DFT (PBEsol) run on AuSnAs (space group R3m, no. 160) (remark: doubtful) finished: total (electronic + ionic) dielectric constant = 15.1
PET-MAD-S 1.6 (machine-learned potential) run on ScTi₂N₃ (space group Immm, no. 71) finished: compression modulus = 247 GPa
HSE06 hybrid DFT run on Mg₃ZnSn₂O₈ (space group P3̄m1, no. 164) finished: computed VBM–CBM gap = 3.25 eV
AM05 run on TiNbNi (space group Fmmm, no. 69) (remark: doubtful: it includes the strain energy of another functional's geometry) finished: formation energy from the elements = -0.25 eV atom⁻¹
r2SCAN meta-GGA run on AgAu₂In (space group P4/mmm, no. 123) finished: formation energy from the elements = -0.15 eV atom⁻¹
r2SCAN meta-GGA run on K₄InI₃Br₂ (space group C2/m, no. 12), uniaxial strain ∥ [010]: +3%, transverse dimensions constant finished: E_strained − E_unstrained = 3.411 meV/atom, axial stress under uniaxial loading (tensile positive) = 0.826 GPa
r2SCAN+D3(BJ)-ATM run on ZrOHI (space group R3̄m, no. 166), external pressure of 4 GPa finished: computed VBM–CBM gap = 2.42 eV
DFT (PBEsol) run on ordered Sn₀.₅Ge₀.₂₅Si₀.₂₅ (space group P3m1, no. 156), (112̄0) biaxial strain, ε = +0.75% finished: computed VBM–CBM gap = 0.00 eV
HSE06 hybrid DFT run on Co₄HfZrGe₄ (space group Cmmm, no. 65) finished: compression modulus = 185 GPa
DFT (PBEsol) run on L21 Co₂MnGa, (111) biaxial strain, ε = -2% finished: total magnetic moment per atom = 1.01 μB/atom; vs expt.: unstrained Co2MnGa (cubic Heusler, Fm-3m): saturation moment per atom = 1.01 μB
Hartree-Fock run on YCuOS (space group P4/nmm, no. 129), external pressure of 5 GPa finished: computed Eg (direct) = 9.681 eV
MS-PBEl run on MnSnS₄ (space group P2/m, no. 10) finished: computed VBM–CBM gap = 0.00 eV